Simulation summary

Fe8Sn in I4/mmm, (001) surface, 3.6 Å film | GGA-PBEsol | density of states N(E) averaged over approximately EF ± 0.2 eV: 1.030 states/eV per atom | near-EF spin polarization: -66.36 % | maximum local spin moment: 2.789 μ_B
NbV4Mn5 in P4/mmm | GGA-PBEsol | density of states N(E) averaged over approximately EF ± 0.2 eV: 0.417 states/eV per atom | VRH shear modulus G: 112.0 GPa | Hill-averaged Young's modulus: 293.1 GPa | C11: 493.9 GPa | C12: 116.4 GPa | C13: 151.2 GPa
HfZrMoZn (110) in P4mm, 9.5 Å thick film | HSE12+SOC | density of states N(E) averaged over approximately EF ± 0.2 eV: 0.624 states/eV per atom
NbMo2Pt (110) in Ama2, 10.2 Å thick film | GGA-PBEsol | density of states N(E) averaged over approximately EF ± 0.2 eV: 0.977 states/eV per atom
Mg4ZnIn5 in P-1 | r²SCAN (remark: doubtful) | density of states N(E) averaged over approximately EF ± 0.2 eV: 0.342 states/eV per atom
MnSnSe4 in C2/m | v2-sregTM | density of states N(E) averaged over approximately EF ± 0.2 eV: 0.142 states/eV per atom | near-EF spin polarization: 1.58 % | maximum local spin moment: 3.080 μ_B
ZrIr in Cmcm | GGA-PBEsol | density of states N(E) averaged over approximately EF ± 0.2 eV: 0.382 states/eV per atom
damiaoite (PtIn2), (311) surface, 3.8 Å thick film | LDA | density of states N(E) averaged over approximately EF ± 0.2 eV: 0.721 states/eV per atom
MnRhNiAl in F-43m | r²SCAN | density of states N(E) averaged over approximately EF ± 0.2 eV: 0.287 states/eV per atom | Fermi velocity averaged over the Fermi surface: 6.602 10⁵ m/s | near-EF spin polarization: 28.17 % | maximum local spin moment: 3.766 μ_B
CoNi3 in R-3m, (10-10) surface, 4.2 Å film | GGA-PBEsol | density of states N(E) averaged over approximately EF ± 0.2 eV: 1.553 states/eV per atom | near-EF spin polarization: -78.48 % | maximum local spin moment: 1.884 μ_B
LaYS2 in R-3m | r2SCAN+SOC | density of states N(E) averaged over approximately EF ± 0.2 eV: 0.494 states/eV per atom | Fermi velocity averaged over the Fermi surface: 6.439 10⁵ m/s
WRh8 (110) in I4/mmm, 11.4 Å thick film | GGA-PBEsol | density of states N(E) averaged over approximately EF ± 0.2 eV: 1.200 states/eV per atom
MgZrCo (110) in Cmcm, 12.4 Å thick film | HSE | density of states N(E) averaged over approximately EF ± 0.2 eV: 0.512 states/eV per atom
Ag2In3 in P4/mbm, (100) surface, 11.2 Å film | mBEEF | density of states N(E) averaged over approximately EF ± 0.2 eV: 0.361 states/eV per atom
NbW2 in Cmmm | r²SCAN | density of states N(E) averaged over approximately EF ± 0.2 eV: 0.417 states/eV per atom
SrPdSi3 (100) in I4mm, 4.3 Å thick film | HSEsol | density of states N(E) averaged over approximately EF ± 0.2 eV: 0.402 states/eV per atom
L12 TiAl3 in Pm-3m | HSE | density of states N(E) averaged over approximately EF ± 0.2 eV: 0.472 states/eV per atom | Fermi velocity averaged over the Fermi surface: 6.018 10⁵ m/s
Zr2NbRh (110) in P4/mmm, 7.0 Å thick film | r²SCAN | density of states N(E) averaged over approximately EF ± 0.2 eV: 1.547 states/eV per atom
In5Sn (10-10) in R32, 8.2 Å thick film | LDA (remark: doubtful) | density of states N(E) averaged over approximately EF ± 0.2 eV: 0.483 states/eV per atom
ZrTa4C5 (110) in I4/mmm, 9.0 Å thick film | optPBE-vdW | density of states N(E) averaged over approximately EF ± 0.2 eV: 0.273 states/eV per atom
Hf5N4 in R-3m, (10-11) surface, 8.2 Å film | TM (remark: doubtful: the cells may differ in a second way, such as a distortion that only some of them made, so their differences needn't come from the stated change) | density of states N(E) averaged over approximately EF ± 0.2 eV: 0.431 states/eV per atom
Hf2Co2Au (101) in P4/mbm, 10.2 Å thick film | HISS | density of states N(E) averaged over approximately EF ± 0.2 eV: 0.518 states/eV per atom
Pd8In, (110)-oriented film, t_film ≈ 12 Å, surface ∥ parent {100}_cubic, outermost Pd → Pt | r²SCAN (remark: doubtful) | density of states N(E) averaged over approximately EF ± 0.2 eV: 1.237 states/eV per atom
SrCrF6 in R-3m | PBEsol+SOC | density of states N(E) averaged over approximately EF ± 0.2 eV: 0.843 states/eV per atom | maximum local spin moment: 1.912 μ_B | max. abs. orbital moment on a single atom: 0.144 μ_B